Calculated properties

r2SCAN predicts that a Ga atom (bonded to 5 O; 3.00 Å from the defect) at interstitial H (charge -1; as a hydroxyl; nearest metals Ga at 2.5 Å, Ga at 2.5 Å, Ga at 2.8 Å, Ga at 3.0 Å and Ga at 3.0 Å) in amorphous form of Ga2O3 (remark: such values missed their lab check; a learned potential made the glass; metals trap two of the electrons, and in HSE06 such forms are almost never as stable as charge +1; includes a lasting rearrangement of the glass) has a nuclear quadrupole coupling constant C_Q of ⁷¹Ga of 12.8 MHz and an asymmetry parameter of the nuclear quadrupole interaction of 0.14.